DFT results

InCoF6 (space group #148), V_F⁰, 32 atoms/cell | r2SCAN meta-GGA (remark: doubtful: the cells may differ in a second way, such as a distortion that only some of them made, so their differences needn't come from the stated change) | density of states within about 0.4 eV of the Fermi level: 0.210 states/eV per atom
Cu2ZnAlTe4 (space group #121), V_Cu⁰, 32 atoms/cell | HISS | density of states within about 0.4 eV of the Fermi level: 0.447 states/eV per atom
La2Ni3P4 (space group #115) | HISS | density of states within about 0.4 eV of the Fermi level: 0.256 states/eV per atom
Ca2InGa3Al4 (space group #115), Al_Ga⁰ (4-fold site), 40 atoms/cell | DFT-LDA | density of states within about 0.4 eV of the Fermi level: 0.303 states/eV per atom
Ti2Sn (space group P63/mmc) | PBEsol+SOC (remark: doubtful: the average over energy may be far from the value at the Fermi level itself, and can even change the other way) | density of states within about 0.4 eV of the Fermi level: 0.957 states/eV per atom
manganese(II) nitride (space group #123), Zn_Mn (5-fold site), 1 out of 24 | DFT (PBEsol) | density of states within about 0.4 eV of the Fermi level: 0.615 states/eV per atom | spin polarisation near the Fermi level: 3.86 % | net spin moment of the cell: 2.812 μB | largest spin moment on one atom: 2.661 μB
Zn7Al (space group #225), V_Zn⁰ (next to 12 Zn), 32 atoms/cell | TM | density of states within about 0.4 eV of the Fermi level: 0.305 states/eV per atom
BaSrGa2Al2 (space group #99), Li_Ga (site 1 of 2), 1 out of 8 | HISS+SOC | density of states within about 0.4 eV of the Fermi level: 0.316 states/eV per atom
NbFe2 (space group #227), Mo_Fe, 1 out of 16 | DFT (PBEsol) | density of states within about 0.4 eV of the Fermi level: 1.334 states/eV per atom | spin polarisation near the Fermi level: -5.31 % | net spin moment of the cell: 11.81 μB | largest spin moment on one atom: 1.079 μB
Sc5SiTe5 (space group #2), P_Te (site 3 of 3), 1 out of 15 | r2SCAN meta-GGA | density of states within about 0.4 eV of the Fermi level: 0.251 states/eV per atom
SrRh6SbAs3 (space group P-6m2), neutral Sb-on-Rh antisite (11-fold site), 33-atom cell | mBEEF | density of states within about 0.4 eV of the Fermi level: 0.495 states/eV per atom
beta-Mn-type Mo3Al2C, Fe_Mo, 1 out of 12 | OFR2 | density of states within about 0.4 eV of the Fermi level: 0.629 states/eV per atom | spin polarisation near the Fermi level: -3.37 % | net spin moment of the cell: 2.755 μB | largest spin moment on one atom: 2.237 μB
Mg3Ir2PtIn3 (space group #189) | r2SCAN meta-GGA | density of states within about 0.4 eV of the Fermi level: 0.400 states/eV per atom
A15 Ta3Au (space group #223) | rev-vdW-DF2 | density of states within about 0.4 eV of the Fermi level: 1.117 states/eV per atom
Ti2In2P (space group #166) | SOGGA11 | density of states within about 0.4 eV of the Fermi level: 0.703 states/eV per atom
HfZrAsP (space group #164), Ta_Hf, 1 out of 8 | HSE06 hybrid DFT | density of states within about 0.4 eV of the Fermi level: 0.218 states/eV per atom